First-principles data

formula & space group & functional & result \\
\hline
CsNdTe$_2$ & R$\bar{3}$m, No. 166 & HSE06 & S$_{undoped}$(900 K) -204 μV/K \\
Pb$_2$YSbO$_6$ & C2/c, No. 15 & r2SCAN & phonon contribution to the Helmholtz free energy (T = 50 K) 53 meV atom⁻¹; phonon contribution to the Helmholtz free energy (T = 100 K) 49 meV atom⁻¹; phonon contribution to the Helmholtz free energy (T = 200 K) 35 meV atom⁻¹; phonon contribution to the Helmholtz free energy (T = 298 K) 11 meV atom⁻¹; phonon contribution to the Helmholtz free energy (T = 600 K) -98 meV atom⁻¹; phonon contribution to the Helmholtz free energy (T = 1000 K) -301 meV atom⁻¹ \\